Formula & Space group & System & Functional & Remark & Result & measured \\
\hline
Al2Fe7 & P-3m1, #164 & at 9 GPa & CHGNet 0.3.0 (machine-learned potential) & - & lowest optical phonon frequency at Γ (imaginary shown as negative) 87.86 cm^-1 & - \\
CuAlBr4 & I-4 & - & SOGGA & - & lowest optical phonon frequency at Γ (imaginary shown as negative) 43.32 cm^-1 & - \\
CaVZnF6 & P312 & - & r²SCAN+D3(BJ) & - & highest spin moment of any atom 2.426 Bohr magnetons & - \\
AgAuK2S2 & C2/m, #12 & - & hybrid DFT (HSE06) & doubtful: it includes the strain energy of another functional's geometry & ΔH_f -0.75 eV per atom & - \\
La2O6PbSr & R-3, #148 & - & DFT (r2SCAN) & - & ρ 6.667 g cm⁻³; average nearest-neighbor distance 2.250 Å; length of lattice vector a 6.210 Å; unit cell dimension c 14.96 Å; mean Pb-site bond distance (CN = 6) 2.186 Å & - \\
In2LaNiSi & Imm2, #44 & - & hybrid DFT (HSE06) & - & computed energy gap 0.00 eV & - \\
AuSc2Zn & Fm-3m, #225 & - & PET-OMAD-S (machine-learned potential) & - & volume per atom 18.4 Å^3/atom & - \\
F6SnTa & Fm-3m, #225 & on the lattice of FeTaF6 & r²SCAN+rVV10 & - & DOS within ~0.2 eV of E_F 1.509 states/eV per atom & - \\
NbRhCu4 & F-43m & - & HSE12 & - & volume per atom 12.7 Å^3/atom & - \\
wurtzite MgO & P63mc, #186 & - & DD-RSH-CAM & - & computed energy gap 7.27 eV & MgO (Fm-3m): band gap = 8.0 eV (probably optical gap) \\
MoNb2TaTi2 & Cmmm, #65 & - & hybrid DFT (HSE06) & - & ΔH_f 0.05 eV per atom & - \\
As2B4InPSb2 & P1, #1 & - & PET-OMAD-S (machine-learned potential) & - & bulk modulus B 103 GPa & - \\
BHfNaO4 & I-4, #82 & - & HISS & - & single-crystal elastic constant C13 33.73 GPa; single-crystal elastic constant C33 103.3 GPa; single-crystal elastic constant C44 23.69 GPa; Poisson's ratio (Voigt–Reuss–Hill average) 0.266; isotropic aggregate V_P 4.615 km s⁻¹; polycrystalline transverse sound velocity 2.607 km s⁻¹ & - \\
BiFTe & P63mc, #186 & +1% biaxial strain in the (0001) plane & hybrid DFT (HSE06) & - & computed energy gap 1.86 eV & - \\
AsSc2Te & P63/mmc, #194 & -2% biaxial strain in the (0001) plane & DFT (r2SCAN) & - & out-of-plane strain ε_⊥ for the (0001) orientation 1.543 % & - \\
BCTa2 & P-3m1, #164 & - & SevenNet-l3i5 (machine-learned potential) & - & single-crystal elastic constant C44 121.7 GPa; Poisson's ratio (Voigt–Reuss–Hill average) 0.294; isotropic aggregate V_P 5.454 km s⁻¹; polycrystalline transverse sound velocity 2.945 km s⁻¹; Debye temperature (elastic) 421.9 K & - \\